Calculated properties

crystal & space group & theory & finite-temperature volume V at 300 K (r²SCAN+U, vibrations included) [Å³ per atom] \\
\hline
LaNiO2(O2) & P-1 & r2SCAN+U, at 300 K with vibrations & 13.02 \\